Crystal; Symmetry; Method; Remark; Highest optical phonon frequency at Γ [cm^-1]
SnSi3C2Ge2; No. 42; MACE-MPA-0 (machine-learned potential); "doubtful: it relaxed to a cell whose proportions differ from the given one's by over 8%; without LO-TO splitting"; 603